We ran PET-OMAD-S (machine-learned potential) on the (10$\bar{1}$1) surface of Ga$_3$Ge$_2$ (R$\bar{3}$m) (10.5 Å film) and found that its γ$_{surf}$ is 0.43 J/m².
We ran r²SCAN on the (110) surface of LaTh$_3$Zn$_2$ (Fmm2) (9.7 Å film) and found that its calculated band gap E$_g$ is 0.00 eV.
We ran GGA-PBEsol on the (110) surface of BC2N (P2221) (7.7 Å film) and found that its mean nearest-neighbour distance is 1.441 Å, its z$_{max}$ − z$_{min}$ of the slab's atomic positions is 6.497 Å and its closest atom–atom distance is 1.380 Å.
We ran WC on NiSi2 (Fm-3m) and found that its density of states within about 0.4 eV of the Fermi energy is 0.268 states/eV per atom.
We ran revTPSS on Mg$_3$ScAg$_4$ (Im$\bar{3}$m) (remark: doubtful: the average over energy may be far from the value at the Fermi level itself, and can even change the other way) and found that its density of states within about 0.4 eV of the Fermi energy is 0.578 states/eV per atom.
We ran rev-vdW-DF2 on a freestanding sheet of WMoO$_6$ (Pm) (1 layer) and found that its mean nearest-neighbour distance is 1.787 Å, its thickness t measured between outermost atomic centres is 6.371 Å, its a is 3.724 Å and its unit-cell edge length b is 3.824 Å.
Measurements on La2O3 (P-3m1) find an electron affinity of 1.9 eV. When the (0001) surface of hexagonal La$_2$O$_3$ (12.4 Å film) is calculated with GGA-PBE, the electron affinity is 1.53 eV.
Experiment gives Ni (Fm-3m) a mean surface energy of 1.86 J/m² (in ultra high vacuum or helium). When the (111) surface of face-centered cubic Ni (12.0 Å film) is calculated with CHGNet 0.3.0 (machine-learned potential), the γ$_{surf}$ is 1.72 J/m².
We ran GGA-PBEsol on the (11-20) surface of Ga2AsSb (R3m) (6.3 Å film) and found that its γ$_{surf}$ is 0.60 J/m².
When Sn$_2$S$_3$Se (P3m1) is calculated with PBE+D3(BJ), the a is 3.710 Å and the unit-cell edge length c is 11.77 Å.
When Ti$_3$CoPd$_2$Ge$_3$ (Amm2) is calculated with SevenNet-0 (machine-learned potential), the transverse acoustic velocity v$_T$ in polycrystalline form is 2.087 km s⁻¹ and the elastic Debye temperature θ$_D$ is 283.5 K.
We ran r²SCAN on a freestanding sheet of CdI2-type NiO$_2$ (4 layers) and found that its ionization potential (IP) is 8.59 eV.
We ran HSE06@PBE on WTeSe (Pm) and found that its calculated band gap E$_g$ is 1.23 eV.
We ran HSE06@PBE on the (100) surface of MgPbO$_2$ (P4/nmm) (8.0 Å film) and found that its calculated minimum direct energy gap is 2.812 eV.
We ran optB88-vdW on In2AsP (P-4m2) and found that its average volume per atom is 28.3 Å³ per atom.
When Al3 As5 Ga1 In1(11-20) (R3m) (6.2-Å-thick slab) is calculated with LDA (remark: doubtful: it includes the strain energy of another functional's geometry), the γ$_{surf}$ is 0.83 J/m².
When a freestanding sheet of W$_2$S$_3$Se (Cm) (2 layers) is calculated with PBE+D3(BJ), the energy of cleavage is 0.59 J/m².
We ran GGA-PBEsol on In4AlAs4Sb (I-4) and found that its calculated band gap E$_g$ is 0.00 eV.
We ran r²SCAN+D3(BJ) on the (0001) surface of Li$_3$Ga$_2$ (R$\bar{3}$m) (13.8 Å film) (remark: doubtful) and found that its density of states within about 0.2 eV of the Fermi energy is 0.351 states/eV per atom.
When a freestanding sheet of MoReS$_2$Se$_2$ (Cm) (1 layer) is calculated with rev-vdW-DF2, the density of states within about 0.2 eV of the Fermi energy is 0.481 states/eV per atom.
We ran GGA-PBEsol on the (010) surface of FeCoB2 (Pmc21) (11.7 Å film) and found that its workfunction is 4.78 eV.
When a freestanding sheet of HfZrSe$_2$Te$_2$ (Pm) (2 layers) is calculated with rev-vdW-DF2 (remark: doubtful), the workfunction is 5.11 eV.
When the (100) surface of PtNiGeSi (Pmn21) (5.2 Å film) is calculated with GGA-PBEsol, the density of states within about 0.2 eV of the Fermi energy is 0.457 states/eV per atom.
We ran PBE+D3(BJ) on Sb at the S position (Sb$_{\mathrm{S}}$) (next to 3 W) in WNbS$_2$Se$_2$ (P3m1) (1 in 8) and found that its density of states within about 0.4 eV of the Fermi energy is 0.492 states/eV per atom.
When PtNi$_3$GeSi (P3m1) is calculated with PW91, the density of states within about 0.4 eV of the Fermi energy is 0.477 states/eV per atom.
When C15b ZrCu$_5$ is calculated with GGA-PBEsol, the density of states within about 0.4 eV of the Fermi energy is 0.459 states/eV per atom.
When the (110) surface of CoCuAs$_4$ (P$\bar{1}$) (5.8 Å film) is calculated with GGA-PBE, the mean nearest-neighbour distance is 2.317 Å, the z$_{max}$ − z$_{min}$ of the slab's atomic positions is 3.889 Å and the closest atom–atom distance is 2.266 Å.
When the (001) surface of CdHfO$_3$ (C2/m) (7.1 Å film) is calculated with GGA-PBE, the γ$_{surf}$ is 0.81 J/m².
When Y at the Hf position (Y$_{\mathrm{Hf}}$) in HfSnO$_4$ (Cmmm) (under -0.8% of biaxial strain in the (010) plane ({110} on the underlying tetragonal axes), 1 in 4) is calculated with GGA-PBEsol, the a is 6.720 Å, the unit-cell edge length b is 6.962 Å, the unit-cell edge length c is 3.169 Å, the average distance from the dopant site to its 6 nearest neighbors is 2.187 Å and the relative change in volume per atom is 1.525 %.
We ran rSCAN on a sheet of tolbachite (CuCl2) (C2/m) (1 layer) and found that its ionization potential (IP) is 7.15 eV.
When ZnSnO$_3$ (C2/m) is calculated with GGA-PBE, the total (electronic + ionic) dielectric constant is 11.1.
We ran r²SCAN+D3(BJ) on a freestanding sheet of In$_2$TeSe (P3m1) (2 layers) and found that its energy of cleavage is 0.25 J/m².